Simulation summary

| crystal | system | method | remark | adsorption energy (negative if bound) [eV] |
|---|---|---|---|---|
| N2O adsorbed on Ru(0001) precovered with 1.3 hfac per nm² | 1.59 nm² cell, hfac: hexafluoroacetylacetonate | r2SCAN+rVV10//rev-vdW-DF2 | the same calculation in rev-vdW-DF2 missed its lab check on clean surfaces | -1.41 |